Calculated properties

| crystal | space group | system | theory | remark | result |
|---|---|---|---|---|---|
| tetragonal Mg5SbSi | P4/mmm, tetragonal | - | r2SCAN | - | computed band gap 0.00 eV |
| fluorite-type cobalt disilicide | Fm-3m, cubic | - | time-dependent LDA | - | main peak of electron energy loss by TDDFT 21.0 eV |
| tetragonal Pd2S4Zr | I41/a, tetragonal | - | Meep, on r²SCAN with the gap of HSE06 | - | wire-grid extinction ratio at 248 nm 41.3 dB; wire-grid transmittance at 248 nm 40 % |
| PtSe2 | R-3m | - | HSE06+D3 | without LO-TO splitting | highest zone-center phonon frequency 246 cm-1 |
| orthorhombic As2InK2Rb | Pbcm, orthorhombic | - | HSE06 | - | computed least direct gap 1.30 eV |
| orthorhombic C2Mo2Nb(011) surface | Cmcm, orthorhombic | - | PBEsol | - | work function 4.21 eV |
| rhombohedral C2Hf4N5NaY2(0001) surface | R-3m, rhombohedral | - | PBEsol | - | ionization energy 1.23 eV |
| monoclinic PbS3(10-2) surface | P21/m, monoclinic | - | r²SCAN+rVV10 | - | surface energy 0.25 J/m2 |
| orthorhombic Ca2Nb2O7 (calcium pyroniobate) | Pna21, orthorhombic | - | r2SCAN | - | largest longitudinal piezoelectric stress coefficient 4.39 C/m²; largest longitudinal piezoelectric strain coefficient 34.1 pC/N; largest longitudinal piezoelectric voltage coefficient 28.3 mV m/N; largest piezoelectric shear coefficient 83.0 pC/N; hydrostatic piezoelectric coefficient 4.9 pC/N; largest coupling of a longitudinal thickness vibration 8.7 % |
| orthorhombic As2CuO6Zn2 | Pbam, orthorhombic | - | r²SCAN+U | - | net magnetic moment 0.00 μB/atom |
| monoclinic AsLaS3 | P21/m, monoclinic | - | r²SCANh, of the electrons alone, at long wavelengths | - | birefringence 0.250; refractive index 2.628 |
| stannite CdCu2SiTe4 | - | temperature: 900, bands: hse06, carriers: electrons, doping: 19 | AMSET without the carriers' screening of phonons (r²SCAN's bands fitted to HSE06's, with spin-orbit coupling) | - | share of polar phonons in the pure crystal's scattering of electrons at 900 K 78 %; rate at which polar phonons scatter electrons in the pure crystal at 900 K 50.1 per ps; Seebeck coefficient with 10¹⁹ electrons per cm³ at 900 K by AMSET -328 μV/K |